Computed values

S1 Ta2 [P4/nmm, #129] was studied in r2SCAN+D4, where its density ρ equals 12.78 g/cm3, its energy relative to competing phases equals 55 meV/atom and its D(E_F) equals 0.63 per eV per atom.

Within DFT (r2SCAN), I2 O14 Zn6 [P-1, #2] is found to have a volume per atom of 13.4 A^3/atom.

Within r2SCAN+rVV10, Lu7Pd6 [Pmm2] (remark: the magnetic order is undecided) is found to have a magnetic moment per atom of 0.00 μ_B/atom.

Within DFT (r2SCAN), Ba3 Ge1 K1 Se3 [I-43m, #217] (no spin) is found to have a calculated smallest valence-to-conduction band separation at the same k-point of 1.48 eV.

O7 Tl2 V2 [P2_1/c, #14] was studied in r2SCAN+U, where its calculated smallest valence-to-conduction band separation at the same k-point equals 2.78 eV.

Cs2 O12 Pb1 W3 [P4_332, #212] was studied in DFT (r2SCAN), where its density ρ equals 7.04 g/cm3, its energy relative to competing phases equals 13 meV/atom and its cohesive energy of the solid equals 5.61 eV atom⁻¹.

When Al2O3 (R-3c) is measured, the density is 3.95 g/cm³ (α, 298 K) and the cohesive energy is 6.342 eV per atom (hexagonal, 0 K). alpha-Al2O3 [R-3c] was studied in DFT (r2SCAN), where its density ρ equals 3.98 g/cm3 and its cohesive energy of the solid equals 6.45 eV atom⁻¹.

K2 Nb1 Se2 [R3m, #160] was studied in r2SCAN+rVV10, where its enthalpy of formation equals -0.88 eV atom⁻¹.

Within r2SCAN+rVV10, Ca1 O6 Pb1 Te1 [P4_2nm, #102] is found to have a calculated smallest valence-to-conduction band separation at the same k-point of 0.72 eV.

Cu1 H1 O4 Rh2 [P2_1/m, #11] was studied in r2SCAN+D4, where its bulk modulus K equals 169 GPa.

Within r2SCAN+rVV10, Ca1 Hf1 Sc2 Te6 [P-31m, #162] is found to have a volume per atom of 31.1 A^3/atom.

Within DFT (r2SCAN), the neutral V_{O} defect in B3 In2 O9 Sc1 [C2/c, #15] (O-rich) is found to have a defect formation enthalpy ΔH_f of 5.88 eV.

Within DFT (r2SCAN), Ge6 Mn6 Ti1 [P6/mmm, #191] is found to have an enthalpy of formation of -0.22 eV atom⁻¹.

Within DFT (r2SCAN), Ni2InO4 [Fd-3m] is found to have an enthalpy of formation of -1.33 eV atom⁻¹.

La1 N1 Ni1 Th1(1 1 1) [Cmcm, #63] (no spin) was studied in DFT (LDA), where its workfunction equals 2.78 eV.

Ga2 Ge1 Ni3(0001) [P-6m2, #187] (no spin) was studied in DFT (r2SCAN), where its surface energy σ equals 1.49 J/m2.

Ag11 As3 Ga1 Gd1 Se16 [Cm, #8] was studied in hybrid DFT (HSE06), where its calculated electronic band gap equals 0.78 eV.

As3 Ho2 O12 Tl1 [I4_1/a, #88] was studied in r2SCAN+rVV10, averaged at 300 K, where its avg. m_h* equals 4.81 m_e.

Within DFT (r2SCAN), HfFe2Si2 [I4/mmm] (no spin) is found to have a calculated electronic band gap of 0.00 eV.

Within hybrid DFT (HSE06), Cu16 O32 Y7 Zn1 [P1, #1] is found to have a density ρ of 6.12 g/cm3 and an energy relative to competing phases of 43 meV/atom.

Within DFT (r2SCAN), Rh1 Sr1 [Cmcm, #63] is found to have a bulk modulus K of 51 GPa.

O8 W2 Zr1(0 0 1) [P-1, #2] was studied in HSE06, as a correction to r2SCAN+rVV10, where its IP (HSE06) equals 9.77 eV and its electron affinity χ calculated with HSE06 equals 7.22 eV.

Within DFT (r2SCAN), Li2GaRhTi2O8 [P43212] is found to have a bulk modulus K of 133 GPa.

Within DFT (r2SCAN), the (311) surface of Y2FeIr5B2 [P4/mbm] is found to have a workfunction of 3.91 eV.

Within DFT (r2SCAN), Cd1 Pt1 [Pmma, #51] is found to have a density ρ of 14.93 g/cm3, an energy relative to competing phases of 35 meV/atom, a cohesive energy of the solid of 3.74 eV atom⁻¹ and a D(E_F) of 0.27 per eV per atom.

Within DFT (r2SCAN), Ti11Si5 [I422] is found to have a density ρ of 4.45 g/cm3, an energy relative to competing phases of 29 meV/atom, a cohesive energy of the solid of 5.32 eV atom⁻¹ and a D(E_F) of 0.56 per eV per atom.

Within DFT (r2SCAN), Fe13 Ir3(2 0 1) [P4/mmm, #123] is found to have a surface energy σ of 2.67 J/m2.

Hf2 N2 Te1 [P-3m1, #164] (elements: metals) was studied in DFT (r2SCAN) (remark: another defect is cheaper), where its minimum swap energy ΔE_swap over pairs of unlike atoms equals 10.49 eV.

Mg4InAsTe4 [Cmc21] (carriers: holes) was studied in HSE06 with spin-orbit coupling where it matters, averaged at 300 K, over all directions, where its average effective mass of holes with the HSE06 hybrid functional equals 1.02 m_e.

Li3 Na1 Se3 Te1 Ti1(1 0 0) [P2_1, #4] was studied in r2SCAN+rVV10, where its surface energy σ equals 0.28 J/m2.

Ba1 Pd1 Si1(4 1 0) [P2_13, #198] was studied in DFT (PBEsol), where its workfunction equals 3.11 eV.

Cs3 Cu1 O24 U4 V4 [P1, #1] was studied in DD-r2SCANH with spin-orbit coupling, where its minimum direct energy gap less the fundamental gap with the dielectric-dependent hybrid DD-r²SCANH equals 0.00 eV.